Calculated properties

LC-ωPBE-D3(BJ)/SMD//B3LYP-D4 predicts that the hydrolytic ring opening of the silicon nitride model cluster Si(NH2)2NH(SiH2NH) at the Si–N bond of Si(NH2)2-NH with H3PO4 assistance in aqueous solution (3 further explicit waters, etchant at 1 mol/L, associative path) (remark: this method missed its lab check; ωB97M-V's Si-N barriers are far below those from measured etch rates) has a Gibbs energy barrier at 25 °C (largest rise from the reactants or any minimum reached first) of 12.3 kJ/mol and a log10 of the Eyring rate per bond in s⁻¹ (25 °C, 1 mol/L of etchant) of 10.6. ωB97M-V/C-PCM//B3LYP-D4 gives Ta-O bond breaking by H2O in the water-solvated TaO(OH)2-OTaO(OH)2 cluster model of Ta2O5 (2 further explicit waters, in pure water, hydrolysis) (remark: this method missed its lab check; rough, as its top isn't a saddle; the metal has fewer neighbors than in many solids, so may react far more easily than its film; the metal may hold too few waters; ωB97M-V's barriers on metals are below measured ones; forms with a further bridge, which can be much lower, were left out) a Gibbs energy barrier at 25 °C (largest rise from the reactants or any minimum reached first) of 72.0 kJ/mol and a log10 of the Eyring rate per bond in s⁻¹ (25 °C, in pure water) of 0.2. PBE0-D3(BJ)/SMD//B3LYP-D4 predicts that the aqueous-phase reaction Si(SiH3)(SnH3)(OH)-SiH3 + HF2⁻ (Si–Si cleavage, SiGeSn cluster model) (3 further explicit waters, etchant at 1 mol/L, associative path) (remark: this method missed its lab check) has a Gibbs energy barrier at 25 °C (largest rise from the reactants or any minimum reached first) of 75.8 kJ/mol and a log10 of the Eyring rate per bond in s⁻¹ (25 °C, 1 mol/L of etchant) of -0.5. r2SCAN-D4/SMD//B3LYP-D4 gives the water-induced splitting of the Si–N linkage of Si(OH)3-NHSiH3 (a molecular model of silicon nitride) in aqueous media (1 further explicit water, in pure water, associative path) (remark: this method missed its lab check; ωB97M-V's Si-N barriers are far below those from measured etch rates) a Gibbs energy barrier at 25 °C (largest rise from the reactants or any minimum reached first) of 80.8 kJ/mol and a log10 of the Eyring rate per bond in s⁻¹ (25 °C, in pure water) of -1.4. ωB97M-V/SMD//B3LYP-D4 gives the aqueous cleavage of the Ge-Ge bond of Ge(OGeH3)(GeH3)2-GeH3 (a cluster model of germanium under its native oxide) by water (3 further explicit waters, in pure water, associative path) (remark: this method missed its lab check; ωB97M-V's barriers for Ge and SiGe are far above those from measured etch rates) a Gibbs energy barrier at 25 °C (largest rise from the reactants or any minimum reached first) of 142.4 kJ/mol and a log10 of the Eyring rate per bond in s⁻¹ (25 °C, in pure water) of -12.2. PBE0-D3(BJ)/SMD//B3LYP-D4 gives the Ge-Ge bond-breaking attack of HF2⁻(aq) on the Ge(OH)2F-GeH3 cluster model of germanium (3 further explicit waters, etchant at 1 mol/L, an alternative to the lowest path found, associative path) (remark: this method missed its lab check; the vibrations don't confirm a saddle; ωB97M-V's barriers for Ge and SiGe are far above those from measured etch rates) a Gibbs energy barrier at 25 °C (largest rise from the reactants or any minimum reached first) of 147.7 kJ/mol. LC-ωPBE-D3(BJ)/SMD//B3LYP-D4 gives the aqueous cleavage of the Si-O bond of Si(OSiH3)F2-OSiH3 (a cluster model of SiO2) by F⁻ (4 further explicit waters, etchant at 1 mol/L, associative path) (remark: this method missed its lab check) a Gibbs energy barrier at 25 °C (largest rise from the reactants or any minimum reached first) of 44.9 kJ/mol and a log10 of the Eyring rate per bond in s⁻¹ (25 °C, 1 mol/L of etchant) of 4.9. r2SCAN-D4/SMD//B3LYP-D4 predicts that NH2OH-induced Si-O bond rupture in the SiF3-OSiH3 cluster model of SiO2 in aqueous media with the reagent's O as the donor atom (3 further explicit waters, etchant at 1 mol/L, associative path) (remark: this method missed its lab check) has a Gibbs energy barrier at 25 °C (largest rise from the reactants or any minimum reached first) of 35.8 kJ/mol and a log10 of the Eyring rate per bond in s⁻¹ (25 °C, 1 mol/L of etchant) of 6.5. ωB97M-V/C-PCM//B3LYP-D4 gives Si–O bond cleavage in Si(OH)F2-OSiH3 (a cluster model of SiO2) by H3PO4 together with H3O⁺ in aqueous solution (3 further explicit waters, etchant at 1 mol/L, its parts already together, associative path) (remark: this method missed its lab check) a Gibbs energy barrier at 25 °C (largest rise from the reactants or any minimum reached first) of 81.8 kJ/mol and a log10 of the Eyring rate per bond in s⁻¹ (25 °C, 1 mol/L of preassociated etchant) of -1.5. ωB97M-V/C-PCM//B3LYP-D4 predicts that acid hydrolysis of the Si–N bond in the silicon nitride cluster model SiF3-N(SiH3)2 by H3O⁺ in aqueous solution (no further explicit waters, etchant at 1 mol/L, associative path) (remark: this method missed its lab check; with so few waters the barrier may be far off; ωB97M-V's Si-N barriers are far below those from measured etch rates) has a Gibbs energy barrier at 25 °C (largest rise from the reactants or any minimum reached first) of 85.5 kJ/mol and a log10 of the Eyring rate per bond in s⁻¹ (25 °C, 1 mol/L of etchant) of -2.2. r2SCAN-D4/SMD//B3LYP-D4 gives the aqueous oxidation of the Si-B bond of SiH2(OH)-BH3⁻ (a cluster model of boron-doped silicon) by peracetic acid with HF (3 further explicit waters, etchant at 1 mol/L, its parts already together, one-step oxidation) (remark: this method missed its lab check; another of the molecules may react from a side branch more easily) a Gibbs energy barrier at 25 °C (largest rise from the reactants or any minimum reached first) of 44.6 kJ/mol and a log10 of the Eyring rate per bond in s⁻¹ (25 °C, 1 mol/L of preassociated etchant) of 5.0. r2SCAN-D4/SMD//B3LYP-D4 gives the hydrolytic splitting of the Ge–Ge bond of the Ge model cluster Ge(GeH3)3-GeH3 in water with the help of NH3 (3 further explicit waters, etchant at 1 mol/L, direct path with no adduct) (remark: this method missed its lab check; ωB97M-V's barriers for Ge and SiGe are far above those from measured etch rates) a Gibbs energy barrier at 25 °C (largest rise from the reactants or any minimum reached first) of 128.0 kJ/mol and a log10 of the Eyring rate per bond in s⁻¹ (25 °C, 1 mol/L of etchant) of -9.6. r2SCAN-D4/SMD//B3LYP-D4 predicts that H3PO4-mediated Si–N bond scission in the SiCN model cluster Si(NH2)3-N(CH3)SiH3 in water (3 further explicit waters, etchant at 1 mol/L, associative path) (remark: this method missed its lab check; probably overstates the barrier, as another protonated group would leave first; ωB97M-V's Si-N barriers are far below those from measured etch rates) has a Gibbs energy barrier at 25 °C (largest rise from the reactants or any minimum reached first, even off the path) of 43.4 kJ/mol and a log10 of the Eyring rate per bond in s⁻¹ (25 °C, 1 mol/L of etchant) of 5.2. ωB97M-V/C-PCM//B3LYP-D4 predicts that Si–O bond cleavage in SiF3-OSi(OH)3 (a cluster model of SiO2) by H3PO4 together with H3O⁺ in aqueous solution (3 further explicit waters, etchant at 1 mol/L, its parts already together, a second alternative to the lowest path found, associative path) (remark: this method missed its lab check) has a Gibbs energy barrier at 25 °C (largest rise from the reactants or any minimum reached first) of 74.7 kJ/mol. r2SCAN-D4/SMD//B3LYP-D4 predicts that aqueous-phase silicon–nitrogen bond hydrolysis assisted by NH3 in silicon nitride modeled as the Si(NHSiH3)F2-NHSiH3 cluster (3 further explicit waters, etchant at 1 mol/L, associative path) (remark: this method missed its lab check; ωB97M-V's Si-N barriers are far below those from measured etch rates) has a Gibbs energy barrier at 25 °C (largest rise from the reactants or any minimum reached first) of 34.5 kJ/mol and a log10 of the Eyring rate per bond in s⁻¹ (25 °C, 1 mol/L of etchant) of 6.7. LC-ωPBE-D3(BJ)/SMD//B3LYP-D4 predicts that the aqueous cleavage of the Ge-H bond of GeH2(SiH3)-H (a cluster model of SiGe) by NH2O⁻ (3 further explicit waters, etchant at 1 mol/L, associative path) (remark: this method missed its lab check; ωB97M-V's barriers for Ge and SiGe are far above those from measured etch rates) has a Gibbs energy barrier at 25 °C (largest rise from the reactants or any minimum reached first) of 127.3 kJ/mol and a log10 of the Eyring rate per bond in s⁻¹ (25 °C, 1 mol/L of etchant) of -9.5. ωB97M-V/SMD//B3LYP-D4 gives HCl-mediated Cd–Te bond scission in the CdTe model cluster Cd(OH)(H2O)2-TeH in water (3 further explicit waters, etchant at 1 mol/L, its parts already together, a path on which the metal first binds the new group) (remark: this method missed its lab check; the metal has fewer neighbors than in many solids, so may react far more easily than its film; the metal may hold too few waters; ωB97M-V's barriers on metals are below measured ones) a Gibbs energy barrier at 25 °C (largest rise from the reactants or any minimum reached first) of 57.0 kJ/mol and a log10 of the Eyring rate per bond in s⁻¹ (25 °C, 1 mol/L of preassociated etchant) of 2.8. ωB97M-V/C-PCM//B3LYP-D4 predicts that Ge–O bond cleavage of the Ge(GeH3)3–OGeH3 cluster (native GeOx model) by HCl in water (3 further explicit waters, etchant at 1 mol/L, its parts already together, associative path) (remark: this method missed its lab check; rough, as its top isn't a saddle) has a Gibbs energy barrier at 25 °C (largest rise from the reactants or any minimum reached first) of 31.3 kJ/mol and a log10 of the Eyring rate per bond in s⁻¹ (25 °C, 1 mol/L of preassociated etchant) of 7.3. PBE0-D3(BJ)/SMD//B3LYP-D4 gives the aqueous cleavage of the Si-Si bond of Si(OH)3-SiH2BH3⁻ (a cluster model of boron-doped silicon) by water (3 further explicit waters, in pure water, an alternative to the lowest path found, direct path with no adduct) (remark: this method missed its lab check) a Gibbs energy barrier at 25 °C (largest rise from the reactants or any minimum reached first) of 156.7 kJ/mol. r2SCAN-D4/SMD//B3LYP-D4 predicts that Si–Si bond rupture in aqueous medium with OH⁻ as the etching species (silicon represented by the cluster Si(SiH3)F2–SiH3) (4 further explicit waters, etchant at 1 mol/L, associative path) (remark: this method missed its lab check) has a Gibbs energy barrier at 25 °C (largest rise from the reactants or any minimum reached first) of 45.0 kJ/mol and a log10 of the Eyring rate per bond in s⁻¹ (25 °C, 1 mol/L of etchant) of 4.9. PBE0-D3(BJ)/SMD//B3LYP-D4 gives Si-Ge bond oxidation of the SiGe model cluster SiH(GeH3)(OH)-GeH3 by aqueous peroxyacetic acid/HF (3 further explicit waters, etchant at 1 mol/L, its parts already together, an alternative to the lowest path found, multistep oxidation) (remark: this method missed its lab check; ωB97M-V's barriers for Ge and SiGe are far above those from measured etch rates) a Gibbs energy barrier at 25 °C (largest rise from the reactants or any minimum reached first) of 74.6 kJ/mol. ωB97M-V/SMD//B3LYP-D4 predicts that HF-mediated Zn–S bond scission in the ZnS model cluster Zn(OH)(H2O)2-SH in water (3 further explicit waters, etchant at 1 mol/L, a path on which the metal first binds the new group) (remark: this method missed its lab check; the metal has fewer neighbors than in many solids, so may react far more easily than its film; the metal may hold too few waters; ωB97M-V's barriers on metals are below measured ones) has a Gibbs energy barrier at 25 °C (largest rise from the reactants or any minimum reached first) of 66.3 kJ/mol and a log10 of the Eyring rate per bond in s⁻¹ (25 °C, 1 mol/L of etchant) of 1.2. PBE0-D3(BJ)/SMD//B3LYP-D4 gives the cleavage of the Si–Cl bond in Si(SiH3)3–Cl (a cluster model of halogen-etched silicon) by HF in aqueous solution (1 further explicit water, etchant at 1 mol/L, associative path) (remark: this method missed its lab check) a Gibbs energy barrier at 25 °C (largest rise from the reactants or any minimum reached first) of 52.4 kJ/mol and a log10 of the Eyring rate per bond in s⁻¹ (25 °C, 1 mol/L of etchant) of 3.6. PBE0-D3(BJ)/SMD//B3LYP-D4 gives the wet-etch step in which aqueous HF2⁻ breaks the Ge-Si bond of the SiGe cluster model GeH2(SiH3)-SiH3 (6 further explicit waters, etchant at 1 mol/L, direct path with no adduct) (remark: this method missed its lab check; ωB97M-V's barriers for Ge and SiGe are far above those from measured etch rates) a Gibbs energy barrier at 25 °C (largest rise from the reactants or any minimum reached first) of 166.0 kJ/mol and a log10 of the Eyring rate per bond in s⁻¹ (25 °C, 1 mol/L of etchant) of -16.3.